pristine TiN(100), reaction [C6H6O3P]* + Ru(tmm)(CO)3 → [C6H6O3P]Ru(tmm)(CO)2* + CO (Ru(tmm)(CO)3 = tricarbonyl(trimethylenemethane)ruthenium) at a full inhibitor layer of phenylphosphonic acid (bound by PhPO3H2 → PC6H6O3* + ½ H2; 4.5 per nm²), 1.78 nm² cell | r2SCAN+rVV10 (remark: not checked against measurements; from a constrained structure, not a true saddle; its electronic state is in doubt) | activation energy Ea referenced to the adsorbed state: 5.66 eV
Rh (111), bare, MoO2Cl2 adsorbed on a full inhibitor layer of butanethiol (bound by BuSH → C4H9S* + ½ H2; 7.0 per nm²), less one molecule per cell,, 0.99 nm² cell | transition-state theory on optB88-vdW//r2SCAN+rVV10 (remark: not checked against measurements; its electronic state is in doubt; r2SCAN+rVV10's magnetism here may be an artefact; the reference layer relaxed to a lower form; with estimated vibrations) | Arrhenius E_des for intact molecular desorption at 400 °C: 0.67 eV | log10 of the first-order rate constant for molecular desorption in s⁻¹ at 250 °C: 10.0 | log10 of the first-order rate constant for molecular desorption in s⁻¹ at 400 °C: 11.4 | log10 of the first-order rate constant for molecular desorption in s⁻¹ at 550 °C: 12.3